Simulation summary

Crystal  Space group  Case  Theory  Remark  Result
am-In$_{2}$O$_{3}$  -  O atom (bonded to 3 In; 2.73 Å from the defect) at interstitial H (charge -1; as H on metal; nearest metals In at 1.9 Å, In at 2.0 Å, In at 2.9 Å, In at 3.1 Å and In at 3.1 Å)  LAK on r2SCAN geometries  such values missed their lab check; a learned potential made the glass; usually not the lowest form at this charge  C_Q(¹⁷O) 3.07 MHz
gas-phase dissociative electron attachment e⁻ + GaMe2Br → GaMeBr⁻ + CH3  -  -  PBE0-D3(BJ)//ωB97X-D3(BJ)  not checked against measurements  0 K thermochemical limit for the reaction 1.20 eV
dissociation of adsorbed SiH$_{2}$F$_{2}$ into adsorbed SiHF$_{2}$ and an adsorbed H atom on Si-terminated MnP-type RhSi(011) (axes b < a < c)  -  -  harmonic transition-state theory on optB88-vdW//rev-vdW-DF2  the same calculation in rev-vdW-DF2 missed its lab check on barriers; the barrier may be too low, as DFT didn't follow the whole path  log10 k$_{fwd}$ (s⁻¹) at 200 °C 13.0; log10 k$_{fwd}$ (s⁻¹) at 300 °C 13.0; log10 k$_{fwd}$ (s⁻¹) at 400 °C 13.0; log10 k$_{b}$ (s⁻¹ per site, unit coverages) at 300 °C 5.5; common logarithm of the reaction probability per molecule striking the surface from the gas at 300 °C 0.0
reaction Ir(acac)(CO)2(g) + AlH(CH3)2(g) → IrAl(s) + CH3C(O)CHCCH2(g) + 1/3 CH3CCH(g) + 3 CO(g) + 10/3 H2(g)  -  acac: acetylacetonate  rev-vdW-DF2  this method missed its lab check, putting depositions too far uphill  electronic reaction energy ΔE$_{r}$ 3.76 eV; Δ$_{r}$G at 200 °C, p$_{i}$ = 1 bar for every gas -0.51 eV; Δ$_{r}$G at 300 °C, p$_{i}$ = 1 bar for every gas -1.25 eV; Δ$_{r}$G at 400 °C, p$_{i}$ = 1 bar for every gas -1.99 eV
surface reaction HI(ads) → H(ads) + I(ads) on Al-terminated θ-CuAl$_{2}$(001)  -  -  rev-vdW-DF2  not checked against measurements  reaction energy with each species adsorbed separately -1.47 eV
gas-phase reaction SiF4 + NH3 → SiF3(NH2) + HF  -  -  ωB97M(2)//PBE0-D3(BJ)  not checked against measurements; the barrier from the reactants' complex may be much higher  enthalpy of activation at 298 K (one step, relative to separated reactants) 107.2 kJ mol⁻¹
the reaction Ti(NH3)Cl3* → Ti(HCl)(NH2)Cl2* on N/Ti-terminated TiN(100)  -  -  RPBE//rev-vdW-DF2  further bonds break past the saddle  activation energy (E$_{a}$) relative to the adsorbed reactant state 1.58 eV
S migration at Ir(111) (toward the bulk)  -  S coverage 1.7 atoms/nm², from the most stable surface site to the most stable subsurface site up to 2.15 Å deep  r2SCAN+rVV10 on rescaled rev-vdW-DF2 geometries  not checked against measurements  overall energy barrier without zero-point correction 4.39 eV
the aqueous cleavage of the Si-O bond of Si(OH)3-OSn(OH)3 (a cluster model of a silicate of Sn) by HF2⁻  -  3 further explicit waters, etchant at 1 mol/L, associative path  r2SCAN-D4/SMD//B3LYP-D4  this method missed its lab check; in ωB97M-V/SMD it lies below a neighboring minimum, so is no barrier from that side; includes the metal's uptake of water; the metal may hold too few waters; forms with a further bridge, which can be much lower, were left out  free energy of the hydrogen-transfer transition state TS2 with respect to the isolated reactants at 25 °C -39.0 kJ mol⁻¹
hafnon (HfSiO$_{4}$)  -  complex of a Hf vacancy and H at an interstitial site, charge 0, spin 1/2, about C1 symmetry, nucleus: Hf with 8 O at 1.99 to 2.40 Å, 2.4 Å from the atom with the most spin  HSE  this charge is never the stable one; the isotropic part lacks core polarization  ¹⁷⁷Hf HFC principal value A$_{ii}$ (lowest in magnitude) -9.74 MHz; hafnium-177 hyperfine interaction tensor eigenvalue with the middle absolute value -10.1 MHz; largest-magnitude principal value of the ¹⁷⁷Hf hyperfine tensor -11.2 MHz
the gas-phase dissociative electron attachment e⁻ + Sr(O2CH) → Sr + O2CH⁻  -  -  ωB97M-V//ωB97X-D3(BJ)  not checked against measurements  0 K thermochemical limit for the reaction 1.16 eV
aqueous half-reaction [MoF(OH)3(H2O)2] + e⁻ ⇌ [MoF(OH)3(H2O)2]⁻  -  -  r2SCAN-D4/SMD//B3LYP-D4 with no outer waters and a literature proton hydration energy  the same calculation in ωB97M-V/SMD missed its lab check; the method's mean absolute error on like measurements is 0.26 V  standard reduction potential E° versus the standard hydrogen electrode -1.33 V
copper–cesium neutral-atom pair in isolation  -  μ < 0 if Cs is δ−, lowest-energy electronic solution found  scalar-relativistic r2SCAN  the basis may hold a barely bound electron too tightly  dipole moment function μ(R) at R = 0.4 Å -0.85 D
tetragonal ZrO$_{2}$ (P42/nmc) whose cation sites are 6.25% Al and 6.25% Sc and whose O sites are 3.12% vacant for charge compensation  -  zero stress, one Zr$_{28}$Al$_{2}$Sc$_{2}$O$_{62}$ special quasirandom structure (SQS)  HSE  not checked against measurements; the tetragonal cell is distorted, and is tetragonal only on average  shortest edge length of the pseudo-cubic unit cell 5.070 Å; intermediate pseudo-cubic cell parameter 5.078 Å; longest edge of the pseudocubic cell 5.165 Å
Ge  Fd$\bar{3}$m, No. 227  interstitial Cr at the extrinsic stacking fault on (111), defect charge of +1  r2SCAN (VASP)  -  magnetic moment of Cr (on the lowest site in or beside the fault) 3.98 μB; μ(Cr) far from the fault 3.86 μB
polar Pca2₁ Hf$_{0.5}$Zr$_{0.5}$O$_{2}$ containing Dy on 12.5% of cation sites together with compensating O-site vacancies on 3.12% of O sites  -  zero stress, one Hf$_{14}$Zr$_{14}$Dy$_{4}$O$_{62}$ special quasirandom structure (SQS)  HSE06 on r2SCAN+rVV10 geometries  not checked against measurements; 4f levels left out  computed energy band gap (counting any defect levels) 5.3 eV